First-principles data

| Formula | Case | Theory | Remark | ΔH_rxn(298 K) [eV] |
|---|---|---|---|---|
| the reaction Ir(hfac)(CO)2(g) + 5/2 H2(g) → Ir(s) + 2 CF3CHO(g) + 2 CO(g) + CH4(g) | hfac: hexafluoroacetylacetonate | CCSD(T) with measured sublimation enthalpies | - | 0.51 |
| the reaction PtF6(g) + 3 chd(g) → Pt(s) + 3 C6H6(g) + 6 HF(g) | chd: 1,3-cyclohexadiene | CCSD(T) with measured sublimation enthalpies | - | -12.20 |
| reaction 2 Ni(tmeda)Cl2(g) + 7 Al(C2H5)3(g) → Ni2Al3(s) + 4 Al(C2H5)2Cl(g) + 2 tmeda(g) + 13 C2H4(g) + 13/2 H2(g) | tmeda: tetramethylethylenediamine | ωB97M(2) with measured sublimation enthalpies and rev-vdW-DF2's formation energy of the solid | the same calculation in ωB97M-V missed its lab check | 5.72 |
| reaction Ru(CH2CHCHCH2)(CO)3(g) + 0.6136 chd(g) → Ru(s) + 21/22 C6H6(g) + 19/22 CH2CHCHCH2(g) + 3/2 CO2(g) | chd: 1,3-cyclohexadiene | ωB97M-V with measured sublimation enthalpies | this method missed its lab check | -1.42 |
| Mo(PF3)6(g) + O2(g) → Mo(s) + 2 POF3(g) + 4 PF3(g) | - | ωB97M(2) with measured sublimation enthalpies | the same calculation in ωB97M-V missed its lab check | -2.90 |
| gas-to-solid reaction Mo(N(CH3)2)4(g) + 4 Si2Cl6(g) → MoSi2(s) + 6 SiCl4(g) + 4 CH3NCH2(g) + 2 H2(g) | - | ωB97M-V with measured sublimation enthalpies and rev-vdW-DF2's formation energy of the solid | this method missed its lab check | -0.35 |
| reaction Ni(tmeda)Cl2(g) + 8/3 SiH3N(CH3)2(g) → NiSi2(s) + tmeda(g) + 2/3 SiHCl3(g) + 8/3 HN(CH3)2(g) + 7/3 H2(g) | tmeda: tetramethylethylenediamine | CCSD(T) with measured sublimation enthalpies and rev-vdW-DF2's formation energy of the solid | - | -0.80 |
| reaction TiCpCl3(g) + 7/4 Si2H6(g) → TiSi2(s) + CpH(g) + 3/2 SiCl2(g) + 19/4 H2(g) | - | ωB97M(2) with measured sublimation enthalpies and rev-vdW-DF2's formation energy of the solid | the same calculation in ωB97M-V missed its lab check | 2.03 |
| reaction ScCp3(g) + SiH4(g) → ScSi(s) + 3 CpH(g) + 1/2 H2(g) | - | ωB97M(2) with measured sublimation enthalpies and rev-vdW-DF2's formation energy of the solid | the same calculation in ωB97M-V missed its lab check | 1.61 |
| reaction 5 TiI4(g) + 29/3 SiH3CH3(g) → Ti5Si3(s) + 20/3 SiI3CH3(g) + 13 H2(g) + 3 CH4(g) | - | ωB97M(2) with measured sublimation enthalpies and rev-vdW-DF2's formation energy of the solid | the same calculation in ωB97M-V missed its lab check | -1.06 |
| reaction of Rh(CH2CHCH2)(CO)2(g) with 3 HCOOH(g) to give Rh(s), 8 CO(g) and 11/2 H2(g) | - | CCSD(T) with measured sublimation enthalpies | - | 4.50 |
| reaction Ni(Me-amd)2(g) + 4 H2O2(g) → Ni(s) + 4 CO2(g) + 4 HCN(g) + 11 H2(g) | Me-amd: N,N'-dimethylacetamidinate | ωB97M(2) with measured sublimation enthalpies | the same calculation in ωB97M-V missed its lab check | -5.93 |